Si, defect pair of an Au substitutional and H at an interstitial site (Au_{Si}–H_{i}), charge +1, spin 1/2, about C1 symmetry, nucleus: Si with 4 Si at 2.35 to 2.36 Å, 3.8 Å from the atom with the most spin by PBEsol on HSE06 geometries (remark: the isotropic part lacks core polarization) → isotropic HFCC of ²⁹Si -15.7 MHz, anisotropic part b of the silicon-29 hyperfine interaction (where A∥ = a + 2b) -4.24 MHz
β-Si3N4 in P63/m, Fe on Si's site, charge -2, spin 2, about Cs symmetry, nucleus: Si with 4 N at 1.65 to 1.75 Å, 3.08 Å from the atom with the most spin by PBEsol on HSE06 geometries (remark: the isotropic part lacks core polarization) → isotropic HFCC of ²⁹Si -1.97 MHz, anisotropic part b of the silicon-29 hyperfine interaction (where A∥ = a + 2b) -0.35 MHz
4H-SiC, Cr replacing Si (Cr_{Si}), 4H polytype, charge -1, spin 3/2, on the quasi-cubic site of Si, about Cs symmetry, nucleus: Si with 4 C at 1.86 to 1.90 Å, 3.05 Å from the atom with the most spin, mean of 2 alike by r2SCAN on HSE06 geometries (remark: the isotropic part lacks core polarization) → isotropic HFCC of ²⁹Si -11.1 MHz, anisotropic part b of the silicon-29 hyperfine interaction (where A∥ = a + 2b) -0.86 MHz